Simulation summary

* K2Mg(CO3)2·4H2O (space group P21/c, #14): r2SCAN+rVV10 pressure coefficient of the band gap dE_g/dP 204 meV/GPa, calculated band-gap deformation potential dE_g/d ln V -6.21 eV, calculated rate of change of the minimum vertical gap with the natural logarithm of volume -6.36 eV, modulus of hydrostatic compression 30.5 GPa
* Hf2IrAu (space group P4/mmm, #123): r2SCAN meta-GGA volume-normalized absorption cross section of a small nanosphere in water (400–700 nm) 26 μm²/μm³, volume-normalized absorption cross section of a small nanosphere in water (700–1350 nm) 3.7 μm²/μm³